monoclinic AlGaSeSTe (No. 9)
functional: mBJ
energy at which optical absorption first reaches 10 per micrometre: 3.237 eV
R at 589 nm: 19.08 %
refractive index n (λ = 589 nm): 2.551
Im(ñ) at 589 nm: 0.000
refractive index n (λ = 193 nm): 2.161
Im(ñ) at 193 nm: 1.889

rhombohedral VS₂H (No. 160)
functional: r2SCAN+D3(BJ)
energy at which optical absorption first reaches 10 per micrometre: 2.216 eV
R at 589 nm: 44.80 %
refractive index n (λ = 589 nm): 5.046
Im(ñ) at 589 nm: 0.093
refractive index n (λ = 193 nm): 1.049
Im(ñ) at 193 nm: 2.274

TlIn2WO3F3 (R3)
functional: r2SCANh
energy at which optical absorption first reaches 10 per micrometre: 3.366 eV
R at 589 nm: 16.42 %
refractive index n (λ = 589 nm): 2.362
Im(ñ) at 589 nm: 0.000
refractive index n (λ = 193 nm): 1.555
Im(ñ) at 193 nm: 1.145

orthorhombic Mg₂AgInS₄ (No. 42)
functional: mTASK
energy at which optical absorption first reaches 10 per micrometre: 4.115 eV
R at 589 nm: 11.57 %
refractive index n (λ = 589 nm): 2.031
Im(ñ) at 589 nm: 0.000
refractive index n (λ = 193 nm): 2.264
Im(ñ) at 193 nm: 1.123

orthorhombic Na₃AsS₄ (No. 31)
functional: M08-HX
energy at which optical absorption first reaches 10 per micrometre: 6.255 eV
R at 589 nm: 7.478 %
refractive index n (λ = 589 nm): 1.753
Im(ñ) at 589 nm: 0.000
refractive index n (λ = 193 nm): 2.311
Im(ñ) at 193 nm: 0.311

trigonal SrBi₂O₆ (No. 162)
functional: mBJ
energy at which optical absorption first reaches 10 per micrometre: 3.467 eV
R at 589 nm: 11.06 %
refractive index n (λ = 589 nm): 1.996
Im(ñ) at 589 nm: 0.000
refractive index n (λ = 193 nm): 1.958
Im(ñ) at 193 nm: 0.632

orthorhombic Li₂CdGeO₄ (No. 31), mercury on the cadmium site, 1 of 4 replaced
functional: optPBE-vdW
energy at which optical absorption first reaches 10 per micrometre: 3.055 eV
R at 589 nm: 13.66 %
refractive index n (λ = 589 nm): 2.172
Im(ñ) at 589 nm: 0.019
refractive index n (λ = 193 nm): 1.945
Im(ñ) at 193 nm: 0.529

triclinic YBi₂ScO₆ (No. 1)
functional: GGA-PBEsol
energy at which optical absorption first reaches 10 per micrometre: 3.042 eV
R at 589 nm: 20.42 %
refractive index n (λ = 589 nm): 2.649
Im(ñ) at 589 nm: 0.000
refractive index n (λ = 193 nm): 2.090
Im(ñ) at 193 nm: 1.888

ZnIn2GeN4 (Fmm2)
functional: GGA-PBEsol
energy at which optical absorption first reaches 10 per micrometre: 2.280 eV
R at 589 nm: 22.48 %
refractive index n (λ = 589 nm): 2.745
Im(ñ) at 589 nm: 0.373
refractive index n (λ = 193 nm): 2.276
Im(ñ) at 193 nm: 1.210

RbCsAu4P2 (F222)
functional: GGA-PBEsol
energy at which optical absorption first reaches 10 per micrometre: 1.310 eV
R at 589 nm: 39.34 %
refractive index n (λ = 589 nm): 2.905
Im(ñ) at 589 nm: 1.977
refractive index n (λ = 193 nm): 1.541
Im(ñ) at 193 nm: 1.174

monoclinic ordered AlTe₀.₂₅Se₀.₂₅S₀.₅ (No. 8)
functional: rev-vdW-DF2
energy at which optical absorption first reaches 10 per micrometre: 2.587 eV
R at 589 nm: 27.68 %
refractive index n (λ = 589 nm): 3.218
Im(ñ) at 589 nm: 0.078
refractive index n (λ = 193 nm): 1.501
Im(ñ) at 193 nm: 2.384

CoCuC8N12 (Cmmm)
functional: r2SCAN+rVV10
remark: not the ground state
energy at which optical absorption first reaches 10 per micrometre: 3.918 eV
R at 589 nm: 10.77 %
refractive index n (λ = 589 nm): 1.977
Im(ñ) at 589 nm: 0.002
refractive index n (λ = 193 nm): 1.793
Im(ñ) at 193 nm: 1.459